the monoanion [PtCl(OH)<sub>2</sub>(H<sub>2</sub>O)]⁻ in water solution (square planar, S = 0) was studied in ωB97M-V/SMD//B3LYP-D4 with no outer waters, where its IAO-derived charge on the platinum atom equals 0.75 e, its net charge on the Cl ligand from IAO population analysis equals -0.66 e, its IAO charge per coordinated OH group (avg.) equals -0.63 e, its net charge on the water ligand from IAO population analysis equals 0.17 e and its charge of the most positive hydrogen atom in the intrinsic atomic orbital basis equals 0.440 e.